First-principles data

[DD-PBE0 on HSE06 geometries] monoclinic HfO2 (P21/c), Si on Hf's site next to Sn on Hf's site, charge +1, spin 1/2, about C1 symmetry, nucleus: Hf with 7 O at 2.02 to 2.31 Å, 2.14 Å from the atom with the most spin (remark: the isotropic part lacks core polarization): isotropic hyperfine coupling constant of ¹⁷⁷Hf = -13.7 MHz, dipolar ¹⁷⁷Hf hyperfine coupling constant T (A∥ = a_iso + 2T) = -0.32 MHz